Calculated properties

defect chalcopyrite HgGa2S4 in I-4 / DFT-PBEsol / static dielectric constant 11.7
TiSi3C4 in Pmm2 / rev-vdW-DF2 / density 3.025 g cm⁻³ / mean nearest-neighbour distance 1.742 angstrom / a-axis length 3.189 angstrom / b 5.368 angstrom / unit-cell edge length c 5.778 angstrom / average Ti-site bond length (3 nearest neighbors) 1.959 angstrom
Ti2W3 in Fmmm / WC / theoretical bandgap energy 0.00 eV
TaWSe4 in P-6m2 / LAK (remark: doubtful: it includes the strain energy of another functional's geometry) / ΔEf -0.64 eV/atom
PbSnSb2 in R3m / DFT-r2SCAN (remark: doubtful: it includes the strain energy of another functional's geometry) / ΔEf 0.06 eV/atom
ordered Ge0.75Si0.25 in P3m1 / Tersoff (force field) / volume 21.9 Å³/atom
cementite-type Ni3C / DFT-r2SCAN / a-axis length 4.899 angstrom / b 6.710 angstrom / unit-cell edge length c 4.431 angstrom / density 8.577 g cm⁻³ / mean nearest-neighbour distance 1.921 angstrom / minimum first-shell coordination distance d_min of Ni 1.901 angstrom; vs experiment: Ni3C (R-3c): density 7.957 g/cm³ (298 K)
Ba2WCrO6 in I4/mmm / PBE+U / volume 14.3 Å³/atom
In3GaAl2N6 in P3m1 / DFT-PBE (remark: doubtful: it includes the strain energy of another functional's geometry) / ΔEf -0.34 eV/atom
RbMg2AsSe in I-4m2, on the lattice of RbCd2AsSe / DFT-r2SCAN / theoretical bandgap energy 1.07 eV
CuZnO2 in P-6m2 / DFT-PBE (remark: doubtful) / net spin moment 0.04 μB per atom
CoRuCu4 in R-3m / DFT-PBEsol (remark: doubtful) / average DOS within approximately ±0.2 eV of the Fermi level 1.300 states/eV per atom